We ran r2SCAN+D3(BJ) on Al_Si (next to 4 Ir and 1 Si) in La₂Ir₃RhSi₄ in C222 (1 of 12 replaced) and found that its DOS within ~0.4 eV of E_F is 0.392 states/eV per atom.
We ran PBEsol on Ba₂Ru₂AsP in Imma and found that its DOS within ~0.4 eV of E_F is 0.670 states/eV per atom, its G_VRH is 20.76 GPa, its Young's modulus (Voigt–Reuss–Hill average) is 51.72 GPa, its frequency of the highest optical mode at Γ in the computed cell is 378.0 1/cm, its energy of mixing ΔE_mix (reference states: BaRuP and BaRuAs, both in space group P4/nmm) is 1.839 meV/atom and its ν_H is 0.245.
When Gaᵢ× in Mg₂HfGa₅ in P1̄ (32-atom host supercell) is calculated with HSE06 (remark: doubtful), the DOS within ~0.4 eV of E_F is 0.287 states/eV per atom.
We ran r2SCAN+D3(BJ)-ATM on Al substituting for Cd in Pt5CdP in P4/mmm (1 in 4) and found that its DOS within ~0.4 eV of E_F is 0.350 states/eV per atom.
We ran WC on Sc₄SbS₃ in P6₃/mmc and found that its DOS within ~0.4 eV of E_F is 0.498 states/eV per atom.
When Cs substituting for Ba (site 2 of 2) in Ba3ScNb2O9 in P-3m1 (1 in 6) is calculated with rev-vdW-DF2, the DOS within ~0.4 eV of E_F is 0.161 states/eV per atom.
We ran HSE06 on Hf substituting for Ti in TiCoCuAl in F-43m (1 in 8) and found that its DOS within ~0.4 eV of E_F is 0.587 states/eV per atom.
We ran PBEsol on Fe_Pt in PtNi₃CuAl₃ in P4mm (1 of 4 replaced) and found that its DOS within ~0.4 eV of E_F is 0.503 states/eV per atom, its spin polarization around the Fermi energy is -14.10 %, its total spin moment m_s of the cell is 2.059 Bohr magnetons and its highest spin moment of any atom is 2.097 Bohr magnetons.
We ran PBEsol on La substituting for Sr in SrCa2Ga2 in I4/mmm (1 in 5) and found that its DOS within ~0.4 eV of E_F is 0.910 states/eV per atom.
When Sc₅C in C2/m is calculated with SOGGA, the DOS within ~0.4 eV of E_F is 1.294 states/eV per atom.
When Hf_Ta (site 3 of 3) in TiTaC₂ in P4mm (1 of 12 replaced) is calculated with PBEsol, the DOS within ~0.4 eV of E_F is 0.282 states/eV per atom.
We ran r2SCAN+SOC on MgScGa6 in P4/mmm and found that its DOS within ~0.4 eV of E_F is 0.373 states/eV per atom.